Zr-Zn compound Zr2Zn3 (space group P4/mbm), (100) face, 9.7 Å film / MACE-MPA-0 (machine-learned potential) / surface energy 1.61 J/m²
plutonium bromide PuBr3 (space group Cmcm) / rVV10+SOC / largest spin moment on one atom 4.731 μB / largest orbital moment on one atom, in size 2.938 μB
lanthanum yttrium antimonide La3YSb4 (space group Cmmm) / r²SCAN / lattice constant a 9.157 Å / lattice constant b 12.95 Å / lattice constant c 4.584 Å
Ir-Al compound IrAl3 (space group P6_3/mmc) / HSE12s+SOC / density of states within about 0.4 eV of the Fermi level 0.179 states/eV per atom
platinum copper telluride PtCuTe4 (space group P2/m) / r²SCAN+rVV10 / density of states within about 0.4 eV of the Fermi level 0.498 states/eV per atom
magnesium lanthanum silicide Mg6La2Si3 (space group P31m), Hf_La, 1 in 12 / r²SCAN / lattice constant a 8.188 Å / lattice constant c 4.332 Å / change in volume per atom -1.107 %
Pt-Al compound Pt5Al (space group P-62m), (10-10) face, 16.6 Å film / WC / work function 5.30 eV
tungsten titanium vanadium carbide WTi2VC4 (space group R3m), (11-20) face, 4.5 Å film / HSE12s / work function 4.30 eV